compound & space group & system & theory & remark & result \\
\hline
α-quartz SiO2(0001) with 9.7 geminal silanols per nm² & - & surface O atom (bonded to Si, and to Sn of the adsorbate; accepting an H bond from O; 0.1 Å above the adsorbate-free surface's top heavy atom) beside reacted Sn(NMe2)4 (turned into C8H26N4Sn (with H2 from the slab, on O)), coverage 0.70 per nm² & r2SCAN ΔSCF on r2SCAN+rVV10 geometries & its lab check passed, but had no case like this; other products may be lower & core-level O 1s binding energy (from the vacuum level of the adsorbate-free surface, calibrated to one measured line) 537.22 eV; core-level O 1s binding-energy shift (relative to the substrate's own line) -0.78 eV; initial-state part of the O 1s shift (relative to the substrate's own line) -0.02 eV; final-state (screening) part of the O 1s shift (relative to the substrate's own line) -0.76 eV \\
amorphous Al2O3 & - & reaction Al-O + H2S → Al-SH + H-O of one molecule with one Al-O bond, lowest found in a search over such bonds & r2SCAN+rVV10 & barely checked against measurements; a learned potential made the glass; probably about 0.2 eV too low, to judge by coupled cluster on molecules; the search is unsure in glasses with a metal; the molecule may have easier ways to react; the attacked bond doesn't fully break; a higher saddle may lie on the way & transition-state energy (relative to the free gas and the empty glass) 0.79 eV \\
unsupported (001) nanosheet comprising 6 cationic layers of orthorhombic Pca21-ZrO$_{2}$ & - & polar axis c, with 2 × (OH⁻ added on the positive face and H⁺ added on the negative face) per 27 Å² cell, faces named by its polarization as cut & HSE06 on r2SCAN+rVV10 geometries & not checked against measurements; the film left that phase as it relaxed, and what it became depends on the search; sensitive to the arrangement of H & vacuum level at the polarization's positive face minus that at its negative face 0.00 eV \\
hydroxylated monoclinic HfO2(-111), with 2.3 terminal OH and 2.3 bridging OH per nm² & - & F atom (in F5W; bonded to W, and to Hf of the surface; F-W 2.11 Å, F-surface Hf 2.09 Å) of the adsorbed product of the step O-H* + WF6 → O-WF5* + HF, coverage 0.76 per nm² & r2SCAN+rVV10 & the product may have lower forms & height above the adsorbate-free surface's top heavy atom 0.0 Å \\
formation of Mo* and Cl* from MoCl* on the Mo(110) surface with Si preadsorbed at an areal density of 14.3 nm⁻² & - & 1.12 nm² cell & rev-vdW-DF2 & this method missed its lab check on clean surfaces' barriers; the barrier may be too high, as the path starts above the reactants' lowest state; the surface itself rearranges & energy of the transition state less that on the clean surface, both relative to the gas 0.10 eV \\
aqueous-phase scission of the silicon–oxygen bond in SiF$_{3}$-OSi(OH)$_{2}$F (a molecular model for SiO$_{2}$) by HF & - & 3 further explicit waters, etchant at 1 mol/L, associative path & ωB97M-V/C-PCM//B3LYP-D4 & this method missed its lab check & Gibbs energy barrier at 25 °C (largest rise from the reactants or any minimum reached first) 31.2 kJ/mol; log10 of the Eyring rate per bond in s⁻¹ (25 °C, 1 mol/L of etchant) 7.3 \\
clean C54 TiSi$_{2}$(001) surface & - & N atom (bonded to 2 N, and to Si of the surface) of intact adsorbed benzotriazole, coverage 0.64 per nm² & r2SCAN on r2SCAN+rVV10 geometries & the thin slab distorts; the surface is metastable, as it has a lower form & Bader charge of N (ground state) -0.65 e; Bader charge of N (with the core hole, counting its charge) -0.67 e; adsorbate's gain of Bader electrons with the core hole (which overstates the charge transfer) 0.65 \\
Al in place of one Cu atom in the top plane of the Cu(110) surface & - & - & rev-vdW-DF2 & - & height of Al above the clean surface's top atoms 0.10 Å; displacement of Al from the lattice site 0.10 Å; distance from Al to the nearest Cu 2.53 Å; Bader charge of Al 1.08 e; largest displacement of a host atom 0.03 Å \\
2-atom Ir cluster on Cl-covered Si(100)-(2×1), each dimer atom bearing one Cl & - & lowest form found, including any reaction with the surface & HSE06+D3(BJ)//r2SCAN+rVV10 & the same calculation in r2SCAN+rVV10 missed its lab check; an atom lies within the surface; may include a change of the surface itself; includes the cost of raising sunken adatoms to the surface; it reacts with the surface, and a lower structure may well be missing; the program warned about an electronic state & binding energy per atom against isolated adatoms (positive if bound) 0.25 eV \\
reaction TaCp(CO)* → Ta(CO)* + (Cp)* on N-terminated ε-TaN(10-11) & - & - & rev-vdW-DF2 & this method puts whole depositions too far uphill & reaction energy (each species adsorbed separately) 1.29 eV \\
tetragonal (P42/nmc) HfO2 with Ce on 6.25% of the cation sites & - & clamped to the polar phase's (111) plane at -1% biaxial strain, in its own lowest orientation, one quasi-random Hf30Ce2O64 cell & r2SCAN+rVV10 & the tetragonal cell is distorted, and is tetragonal only on average & mean Born effective charge of Ce 5.37 e; mean Born effective charge of Hf 5.02 e; mean Born effective charge of O -2.52 e \\
a single Ir adatom on bare MgO(100) & - & - & transition-state theory on r2SCAN+rVV10 & this method missed its lab check on barriers; assumes that the spin changes freely along the path & rate per path of hopping in the easiest direction (25 °C) 300 s⁻¹; rate per path of hopping in the easiest direction (100 °C) 26000 s⁻¹; rate per path of hopping in the easiest direction (250 °C) 4.2e+06 s⁻¹; rate per path of hopping in the easiest direction (400 °C) 6.9e+07 s⁻¹ \\
gas-phase dissociative electron attachment e⁻ + Zr(NH2)2(NMe2)2 → Zr(NH2)(NMe2)2 + NH2⁻ & - & - & B2GP-PLYP-D3(BJ)//ωB97X-D3(BJ) & not checked against measurements & thermochemical threshold energy at 0 K 3.61 eV \\
gas-phase ligand-exchange reaction Pt(CH$_{2}$CHCH$_{2}$)$_{2}$ + SiH$_{2}$Cl$_{2}$ → Pt(CH$_{2}$CHCH$_{2}$)Cl + SiH$_{2}$ClCH$_{2}$CHCH$_{2}$ & - & - & ωB97M-V//ωB97X-D3(BJ) & not checked against measurements & transition-state enthalpy at 298 K (relative to the separated reactants, singlet path, step 2 of 2) 80.5 kJ/mol \\
gaseous HfO & - & name: hafnium monoxide & ωB97M-V//ωB97X-D3(BJ) & - & Hf 5d share of the extra electron's orbital in the relaxed anion 96 %; root-mean-square radius of the extra electron's orbital in the relaxed anion 1.6 Å \\
reaction [SiF$_{3}$(OH)$_{2}$]⁻ + H$_{2}$O ⇌ [SiF$_{3}$(OH)$_{3}$]²⁻ + H⁺ in aqueous solution & - & - & DLPNO-CCSD(T)/CBS//B3LYP-D4 plus ωB97M-V/SMD solvation with no outer waters and a literature proton hydration energy & the same calculation in ωB97M-V/SMD missed its lab check; the method's mean absolute error on like measurements is 4.4 log units & pKa at 25 °C 23.7 \\
clean Co(0001) & - & band of the twist of CH2 bonded to C and S (mixed with the rock of CH3 bonded to C; the higher in wavenumber of 2 such; one mode per cell) at the reacting site after the step EtSH → SEt* + H* (EtSH dissociates at a bond to H), 0.8 nm² cell & DFT (PBEsol) & not checked against measurements; the product may have lower forms & infrared intensity (per cell, field normal to the surface) 0.0 km/mol \\
C & Fd$\bar{3}$m, cubic & Si on C's site at the intrinsic stacking fault on (111), charge 0 & r2SCAN (VASP) & not checked against measurements & segregation energy (on the site nearest the fault plane, negative if bound) -0.397 eV; change in the fault energy per 1% of sites (estimated for a dilute random solution) -13.1 mJ/m² \\
gas-phase dissociative ionization e⁻ + Hguan → (CH3)2NC(NH)NCH(CH3)2 + iPr⁺ + 2 e⁻ & - & parent molecule: N,N'-diisopropyl-N'',N''-dimethylguanidine & B2GP-PLYP-D3(BJ)//ωB97X-D3(BJ) & this method's mean absolute error is over its lab check's limit & thermochemical threshold energy at 0 K 10.66 eV \\
amorphous Si3N4 with 4.3 NH2 and 4.3 NH per nm² & - & RuO4 adsorbed on a full inhibitor layer of octylphosphonic acid (bound by OctPO3H2 + NH2* → PC8H18O3* + NH3; 4.3 per nm²), 1.16 nm² cell, gas at 10 Pa & transition-state theory on HSE06-D3(BJ)//r2SCAN+rVV10 & not checked against measurements; one patch of a glass that a learned potential made; the slab has a lower form; with estimated vibrations & log10 of the equilibrium fractional coverage by the intact molecule, ignoring reactions (250 °C) -8.5 \\
a-Ga-Zn-O (Ga:Zn = 1:1) containing an H_i defect & - & mean over sites & HSE06 (relaxed in HSE06) & a learned potential made the glass; not checked against measurements & lowest single-hop barrier (charge +1, the proton moves to another O) 0.74 eV \\
non-crystalline InGaZnO$_{4}$ & - & reaction Zn-O + HF → Zn-F + H-O of one molecule with one Zn-O bond, at one 2 Å bond picked for a low transition state, with the attacked Zn bonded to 4 O, and the leaving O to 1 Ga, 2 Zn and 1 In at angles of 111°, 120° and 122° to the bond, in the product & r2SCAN+rVV10 & a learned potential made the glass; other bonds change too; the molecule falls apart with no barrier & distance from the attacked Zn to the leaving O 3.17 Å; distance from the attacked Zn to the molecule's F 2.15 Å; distance from the molecule's F to the transferred H 1.43 Å; distance from the leaving O to the transferred H 1.01 Å \\
[Ge(H$_{2}$O)$_{4}$]²⁺(aq) ⇌ [Ge(OH)(H$_{2}$O)$_{3}$]⁺(aq) + H⁺(aq) & - & - & r2SCAN-D4/SMD//B3LYP-D4 with no outer waters and a literature proton hydration energy & the same calculation in ωB97M-V/SMD missed its lab check; the method's mean absolute error on like measurements is 4.0 log units & pKa at 25 °C -8.7 \\
Ca-doped polar orthorhombic HfO$_{2}$ (Pca2₁) with Ca on 3.12% of cation sites and charge-compensating vacancies on 1.56% of O sites & - & clamped to the polar phase's (111) plane at +1% biaxial strain, in its own lowest orientation, one quasi-random Hf31CaO63 cell & DFT (PBEsol) & not checked against measurements & energy relative to the polar Pca21 film 0.0 meV per formula unit \\